First-principles data

Task: estimate the DFT code (r²SCAN) result for the 4H polytype of SiC containing 10^17.5 Al dopant atoms/cm³ after growth at 1950 °C with anion share 1.
Answer: log10 p (cm^-3) 17.09, log10 of the compensating charge density in cm⁻³ 12.62, solid solubility as log10(atoms/cm³) 20.42 and supersaturation expressed as a chemical potential difference -1.97 eV

Q: What does VASP (PBEsol with hybrid band edges) give for WS2, doped with 10^20.27 cm⁻³ Nb, grown at 900 °C with anion share 0.4?
A: The log10 p (cm^-3) is 19.41, the thermal ionisation energy of the acceptor is 0.186 eV, the solid solubility as log10(atoms/cm³) is 20.28 and the supersaturation expressed as a chemical potential difference is -0.00830 eV.

Q: What does VASP (PBEsol with hybrid band edges) give for 10^18.6 cm⁻³ Na-doped SnS from growth at 300 °C and anion share 0.9?
A: The log10 p (cm^-3) is 18.61, the thermal ionisation energy of the acceptor is 0.00140 eV and the supersaturation expressed as a chemical potential difference is -0.257 eV.

Task: estimate the DFT code (r²SCAN) result for 10^17.3 cm⁻³ Be-doped GaAs from growth at 500 °C and anion share 0.65.
Answer: log10 p (cm^-3) 17.27, thermal ionisation energy of the acceptor 0.0202 eV and supersaturation expressed as a chemical potential difference -0.958 eV

Task: estimate the DFT code (r²SCAN) result for ZnTe grown at 1000 °C with anion share 0.2, incorporating 10% CdTe and 10^20.2 arsenic atoms per cm³.
Answer: log10 p (cm^-3) 20.20 and log10 of the compensating charge density in cm⁻³ 16.59

Q: What does VASP (PBEsol with hybrid band edges) give for 10^18.75 cm⁻³ Tl-doped SnS from growth at 300 °C and anion share 1?
A: The log10 p (cm^-3) is 18.77 and the supersaturation expressed as a chemical potential difference is -0.311 eV.

Task: estimate the VASP (PBEsol with hybrid band edges) result for InSe doped with zinc (10^18.22 atoms/cm³) and tellurium (10^20.7 atoms/cm³) and grown in 10^0 bar of hydrogen at 650 °C and anion share 1.
Answer: log10 p (cm^-3) 15.43

Q: What does our DFT code (r²SCAN) give for ZnTe grown at 900 °C with anion share 0, incorporating 45% CdTe and 10^17 arsenic atoms per cm³?
A: The log10 p (cm^-3) is 17.40, the solid solubility as log10(atoms/cm³) is 20.05 and the supersaturation expressed as a chemical potential difference is -1.30 eV.

Task: estimate the HSE (33% exact exchange) defect energies in mass action result for GaAs with 45% AlAs, doped with 10^19 cm⁻³ Be, grown at 900 °C with anion share 0.65.
Answer: log10 p (cm^-3) 19.00 and supersaturation expressed as a chemical potential difference -0.342 eV

Task: estimate the VASP (PBEsol) result for CuInSe2, doped with 10^15 cm⁻³ Zn, grown at 350 °C with anion share 1 and copper share 0.9.
Answer: log10 p (cm^-3) 20.72, thermal ionisation energy of the acceptor 0.0386 eV, log10 of the compensating charge density in cm⁻³ 18.32 and supersaturation expressed as a chemical potential difference -0.773 eV

Task: estimate the HSE (33% exact exchange) defect energies with mass action result for CuGaSe2, doped with 10^19.6 cm⁻³ Be, grown at 950 °C with anion share 1 and copper share 1.
Answer: log10 p (cm^-3) 19.82 and supersaturation expressed as a chemical potential difference -0.293 eV

Task: estimate the DFT code (r²SCAN) result for CuGaO2 doped to 10^18.5 cm⁻³ with zinc and prepared at a growth temperature of 1100 °C, a copper share of 1 and an anion share of 1.
Answer: log10 p (cm^-3) 20.16, solid solubility as log10(atoms/cm³) 20.92 and supersaturation expressed as a chemical potential difference -0.702 eV